Computed values

At the r2SCAN level, an In atom (bonded to 5 O; 3.89 Å from the defect) at an O vacancy (charge 0; the missing O was bonded to 1 Ga and 2 Zn; nearest metals Zn at 1.7 Å, Ga at 1.9 Å, Zn at 2.5 Å, Zn at 3.3 Å and Ga at 3.8 Å) in low-density non-crystalline InGaZnO4 (mass density 5.53 g/cm³) (remark: such values missed their lab check, which had only other elements; a learned potential made the glass; it may ionize in a larger cell) shows a ¹¹⁵In nuclear quadrupole coupling constant (C_Q) of -222 MHz and a quadrupolar asymmetry parameter ηQ of 0.35.